DFT results

BiGaAl2S6 (space group C2/c) | r2SCAN+rVV10 and r2SCAN | effective mass of the hole polaron: 6.0 m_0
Mg2N2Zn (space group I4/mmm) | r²SCAN | effective mass of the hole polaron: 1.5 m_0
fergusonite holmium orthotantalate (space group C2/c) | r²SCAN | effective mass of the hole polaron: 7.3 m_0
MgPt2Sb2Zr (space group I-42d) | r²SCAN | effective mass of the hole polaron: 0.20 m_0
Ca3OSi (space group Imma) | r²SCAN | effective mass of the hole polaron: 0.16 m_0
BaS4Tm2 (space group Pnma) | r2SCAN+rVV10 and r2SCAN | effective mass of the hole polaron: 1.5 m_0
tristrontium diarsenide (Sr3As2) (space group Pnma) | r2SCAN+rVV10 and r2SCAN | effective mass of the hole polaron: 1.4 m_0
BaSr2CaTe4 (space group P2/m) | r2SCAN+rVV10 and r2SCAN | effective mass of the hole polaron: 0.82 m_0